1. Rh(acac)(CO)2 adsorbed on Si-terminated MnP-type RhSi(011) (axes b < a < c), acac: acetylacetonate: detailed balance with unit sticking on RPBE//rev-vdW-DF2 (remark: the same calculation in rev-vdW-DF2 missed its lab check on binding energies) base-10 logarithm of the desorption rate constant in s⁻¹ at 200 °C 9.1, base-10 logarithm of the desorption rate constant in s⁻¹ at 300 °C 10.7, base-10 logarithm of the desorption rate constant in s⁻¹ at 400 °C 11.8
2. SiH₃I adsorbed on the (131) surface of C54-phase TiSi₂ with mixed Si/Ti termination (lattice parameters a < b < c): detailed balance with unit sticking on rev-vdW-DF2 (remark: this method missed its lab check on binding energies; some starts fell apart, so it may be short-lived) base-10 logarithm of the desorption rate constant in s⁻¹ at 200 °C -1.7, base-10 logarithm of the desorption rate constant in s⁻¹ at 300 °C 1.4, base-10 logarithm of the desorption rate constant in s⁻¹ at 400 °C 3.6
3. SiFI₃ on the Si-terminated (110) surface of Mo₃Si: detailed balance with unit sticking on optB88-vdW//rev-vdW-DF2 (remark: the same calculation in rev-vdW-DF2 missed its lab check on binding energies; some starts fell apart, so it may be short-lived) base-10 logarithm of the desorption rate constant in s⁻¹ at 200 °C -7.0, base-10 logarithm of the desorption rate constant in s⁻¹ at 300 °C -2.8, base-10 logarithm of the desorption rate constant in s⁻¹ at 400 °C 0.1
4. CH₃I on N-terminated ε-TaN(101̄1): detailed balance with unit sticking on optB88-vdW//rev-vdW-DF2 (remark: the same calculation in rev-vdW-DF2 missed its lab check on binding energies) base-10 logarithm of the desorption rate constant in s⁻¹ at 200 °C -0.5, base-10 logarithm of the desorption rate constant in s⁻¹ at 300 °C 2.2, base-10 logarithm of the desorption rate constant in s⁻¹ at 400 °C 4.0
5. WF₄ on W(110): detailed balance with unit sticking on r2SCAN+rVV10//rev-vdW-DF2 (remark: the same calculation in rev-vdW-DF2 missed its lab check on binding energies) base-10 logarithm of the desorption rate constant in s⁻¹ at 200 °C -33.4, base-10 logarithm of the desorption rate constant in s⁻¹ at 300 °C -24.5, base-10 logarithm of the desorption rate constant in s⁻¹ at 400 °C -18.3
6. RhAl(110) slab, Al/Rh-terminated, with adsorbed atomic I: detailed balance with unit sticking on r2SCAN+rVV10//rev-vdW-DF2 (remark: the same calculation in rev-vdW-DF2 missed its lab check on binding energies) base-10 logarithm of the desorption rate constant in s⁻¹ at 200 °C -20.5, base-10 logarithm of the desorption rate constant in s⁻¹ at 300 °C -14.5, base-10 logarithm of the desorption rate constant in s⁻¹ at 400 °C -10.3
7. HBr on the Al-terminated (110) surface of Al₃Ti: detailed balance with unit sticking on r2SCAN+rVV10//rev-vdW-DF2 (remark: the same calculation in rev-vdW-DF2 missed its lab check on binding energies) base-10 logarithm of the desorption rate constant in s⁻¹ at 200 °C 11.7, base-10 logarithm of the desorption rate constant in s⁻¹ at 300 °C 12.1, base-10 logarithm of the desorption rate constant in s⁻¹ at 400 °C 12.3
8. AlH₃ on Rh(111): detailed balance with unit sticking on rev-vdW-DF2 (remark: this method missed its lab check on binding energies) base-10 logarithm of the desorption rate constant in s⁻¹ at 200 °C -23.1, base-10 logarithm of the desorption rate constant in s⁻¹ at 300 °C -16.4, base-10 logarithm of the desorption rate constant in s⁻¹ at 400 °C -11.6
9. BHF₂ on Mo(111): detailed balance with unit sticking on r2SCAN+rVV10//rev-vdW-DF2 (remark: the same calculation in rev-vdW-DF2 missed its lab check on binding energies) base-10 logarithm of the desorption rate constant in s⁻¹ at 200 °C 1.5, base-10 logarithm of the desorption rate constant in s⁻¹ at 300 °C 4.1, base-10 logarithm of the desorption rate constant in s⁻¹ at 400 °C 5.9
10. CH3CH(CH3)OH adsorbed on N/Ti-terminated TiN(100): detailed balance with unit sticking on optB88-vdW//rev-vdW-DF2 (remark: the same calculation in rev-vdW-DF2 missed its lab check on binding energies) base-10 logarithm of the desorption rate constant in s⁻¹ at 200 °C 7.7, base-10 logarithm of the desorption rate constant in s⁻¹ at 300 °C 9.2, base-10 logarithm of the desorption rate constant in s⁻¹ at 400 °C 10.2
11. Ta((CH3)3CN)(N(CH3)2)3 adsorbed on Al-terminated Al3Ta(110): detailed balance with unit sticking on r2SCAN+rVV10//rev-vdW-DF2 (remark: the same calculation in rev-vdW-DF2 missed its lab check on binding energies) base-10 logarithm of the desorption rate constant in s⁻¹ at 200 °C -5.8, base-10 logarithm of the desorption rate constant in s⁻¹ at 300 °C -0.8, base-10 logarithm of the desorption rate constant in s⁻¹ at 400 °C 2.7
12. SiF₃I on the Si-terminated (111) surface of CoSi₂: detailed balance with unit sticking on optB88-vdW//rev-vdW-DF2 (remark: the same calculation in rev-vdW-DF2 missed its lab check on binding energies) base-10 logarithm of the desorption rate constant in s⁻¹ at 200 °C 12.3, base-10 logarithm of the desorption rate constant in s⁻¹ at 300 °C 12.9, base-10 logarithm of the desorption rate constant in s⁻¹ at 400 °C 13.3
13. atomic F adsorbed on Ir(111): detailed balance with unit sticking on r2SCAN+rVV10//rev-vdW-DF2 (remark: the same calculation in rev-vdW-DF2 missed its lab check on binding energies) base-10 logarithm of the desorption rate constant in s⁻¹ at 200 °C -22.6, base-10 logarithm of the desorption rate constant in s⁻¹ at 300 °C -16.2, base-10 logarithm of the desorption rate constant in s⁻¹ at 400 °C -11.7
14. Al(N(CH3)2)2(iPr-amd) adsorbed on Al/Ni-terminated NiAl(110), iPr-amd: N,N'-diisopropylacetamidinate: detailed balance with unit sticking on r2SCAN+rVV10//rev-vdW-DF2 (remark: the same calculation in rev-vdW-DF2 missed its lab check on binding energies) base-10 logarithm of the desorption rate constant in s⁻¹ at 200 °C 0.5, base-10 logarithm of the desorption rate constant in s⁻¹ at 300 °C 4.3, base-10 logarithm of the desorption rate constant in s⁻¹ at 400 °C 6.9
15. atomic F adsorbed on Mo/Si-terminated tetragonal MoSi2(110): detailed balance with unit sticking on rev-vdW-DF2 (remark: this method missed its lab check on binding energies) base-10 logarithm of the desorption rate constant in s⁻¹ at 200 °C -37.8, base-10 logarithm of the desorption rate constant in s⁻¹ at 300 °C -28.7, base-10 logarithm of the desorption rate constant in s⁻¹ at 400 °C -22.3
16. CoCl₂ on the mixed cobalt/silicon-terminated CoSi (100) surface: detailed balance with unit sticking on rev-vdW-DF2 (remark: this method missed its lab check on binding energies) base-10 logarithm of the desorption rate constant in s⁻¹ at 200 °C -23.7, base-10 logarithm of the desorption rate constant in s⁻¹ at 300 °C -16.4, base-10 logarithm of the desorption rate constant in s⁻¹ at 400 °C -11.4
17. Al(CH₃CH(CH₂)CH₃)I2(ads) on gamma-TiAl(110) (Al-terminated): detailed balance with unit sticking on r2SCAN+rVV10//rev-vdW-DF2 (remark: the same calculation in rev-vdW-DF2 missed its lab check on binding energies; some starts fell apart, so it may be short-lived; the slab's lower magnetic state isn't used) base-10 logarithm of the desorption rate constant in s⁻¹ at 200 °C -3.3, base-10 logarithm of the desorption rate constant in s⁻¹ at 300 °C 0.4, base-10 logarithm of the desorption rate constant in s⁻¹ at 400 °C 3.0
18. CH₃CHNCH₃ on the mixed nickel/silicon-terminated NiSi (111) surface: detailed balance with unit sticking on r2SCAN+rVV10//rev-vdW-DF2 (remark: the same calculation in rev-vdW-DF2 missed its lab check on binding energies) base-10 logarithm of the desorption rate constant in s⁻¹ at 200 °C -7.3, base-10 logarithm of the desorption rate constant in s⁻¹ at 300 °C -2.8, base-10 logarithm of the desorption rate constant in s⁻¹ at 400 °C 0.3
19. Si-terminated HfSi(210) (lattice constants b < c < a) with adsorbed SiH₃N(CH₃)₂: detailed balance with unit sticking on optB88-vdW//rev-vdW-DF2 (remark: the same calculation in rev-vdW-DF2 missed its lab check on binding energies) base-10 logarithm of the desorption rate constant in s⁻¹ at 200 °C 0.6, base-10 logarithm of the desorption rate constant in s⁻¹ at 300 °C 3.7, base-10 logarithm of the desorption rate constant in s⁻¹ at 400 °C 5.9
20. CH₃CHCH₂ on Ru(101̄1): detailed balance with unit sticking on rev-vdW-DF2 (remark: this method missed its lab check on binding energies) base-10 logarithm of the desorption rate constant in s⁻¹ at 200 °C 0.1, base-10 logarithm of the desorption rate constant in s⁻¹ at 300 °C 3.1, base-10 logarithm of the desorption rate constant in s⁻¹ at 400 °C 5.2
21. surface-bound CH₃F on (001)-oriented, Mo/N-terminated beta-phase Mo₂N: detailed balance with unit sticking on optB88-vdW//rev-vdW-DF2 (remark: the same calculation in rev-vdW-DF2 missed its lab check on binding energies) base-10 logarithm of the desorption rate constant in s⁻¹ at 200 °C 9.9, base-10 logarithm of the desorption rate constant in s⁻¹ at 300 °C 10.7, base-10 logarithm of the desorption rate constant in s⁻¹ at 400 °C 11.3
22. SiCl₄ on Cu(111): detailed balance with unit sticking on optB88-vdW//rev-vdW-DF2 (remark: the same calculation in rev-vdW-DF2 missed its lab check on binding energies) base-10 logarithm of the desorption rate constant in s⁻¹ at 200 °C 10.8, base-10 logarithm of the desorption rate constant in s⁻¹ at 300 °C 11.6, base-10 logarithm of the desorption rate constant in s⁻¹ at 400 °C 12.1
23. Al(CH3CH(CH2)CH3)2(EtCp) adsorbed on Al-terminated RuAl(100): detailed balance with unit sticking on optB88-vdW//rev-vdW-DF2 (remark: the same calculation in rev-vdW-DF2 missed its lab check on binding energies) base-10 logarithm of the desorption rate constant in s⁻¹ at 200 °C -2.7, base-10 logarithm of the desorption rate constant in s⁻¹ at 300 °C 1.3, base-10 logarithm of the desorption rate constant in s⁻¹ at 400 °C 4.0
24. tmeda adsorbed on Al/Co-terminated CoAl(110), tmeda: tetramethylethylenediamine: detailed balance with unit sticking on rev-vdW-DF2 (remark: this method missed its lab check on binding energies) base-10 logarithm of the desorption rate constant in s⁻¹ at 200 °C 5.2, base-10 logarithm of the desorption rate constant in s⁻¹ at 300 °C 7.5, base-10 logarithm of the desorption rate constant in s⁻¹ at 400 °C 9.1